DFT results

According to r2SCAN, BaTiO3 (space group I4/m) has a hole effective mass (harmonic mean over directions) of 2.243 m0.

According to PBEsol, Hf2ZrSiO8 (space group #38) (cell parameters taken from Hf2ZrTiO8) has a hole effective mass (harmonic mean over directions) of 2.683 m0.

At the PBEsol level, cubic BAs (space group F-43m) (at 3 GPa) shows a hole effective mass (harmonic mean over directions) of 0.231 m0.

According to LDA, Li2SiO3 (space group Cmc21) has a hole effective mass (harmonic mean over directions) of 2.255 m0.

According to r2SCAN+rVV10, Ca4Al2TaNbO12 (space group #139) (remark: doubtful) has a hole effective mass (harmonic mean over directions) of 1.308 m0.

According to PBE, InYSc2N4 (space group #25) has a hole effective mass (harmonic mean over directions) of 0.380 m0.

At the optB88-vdW level, Li3AsO4 (space group Pmn21) (+1.2% uniaxial strain along [001]) shows a hole effective mass (harmonic mean over directions) of 2.948 m0.

According to r2SCAN, GaAlO3 (space group R3c) (-1% biaxial strain in the (0001) plane) has a hole effective mass (harmonic mean over directions) of 1.461 m0.

At the r2SCAN level, cubic lead titanate (space group #221) (at 8 GPa) shows a hole effective mass (harmonic mean over directions) of 0.431 m0.

According to r2SCAN, K3TaNb2O9 (space group #8) (remark: doubtful) has a hole effective mass (harmonic mean over directions) of 1.506 m0.

At the r2SCAN level, NaLaZr2O6 (space group #225) (remark: doubtful) shows a hole effective mass (harmonic mean over directions) of 1.474 m0.

At the PBE level, In8SnSiO16 (space group #2) (at 6 GPa) (remark: doubtful) shows a hole effective mass (harmonic mean over directions) of 9.181 m0.

At the PBE level, Cd7S6Se (space group #160) (-1.5% biaxial strain parallel to (0001)) shows a hole effective mass (harmonic mean over directions) of 0.371 m0, an elastic strain energy of 3.932 meV/atom and an avg. in-plane stress (+ = tension) of -1.405 GPa.

According to r2SCAN+D3(BJ), Al8Te4Se3S (space group P3m1) (-3.6% biaxial strain in the (0001) plane, other dimensions held) has a hole effective mass (harmonic mean over directions) of 0.321 m0, an elastic strain energy of 27.38 meV/atom and an avg. in-plane stress (+ = tension) of -4.748 GPa.

At the PBE+D3(BJ) level, Si5GeN8 (space group #9) (sheared by +6.75% between the [001] and [010] axes) (remark: doubtful) shows a hole effective mass (harmonic mean over directions) of 1.423 m0.

According to PBEsol, β-niobium oxyphosphate (space group #62) (uniaxial strain ε = -1% along [100]) (remark: doubtful) has a hole effective mass (harmonic mean over directions) of 1.898 m0.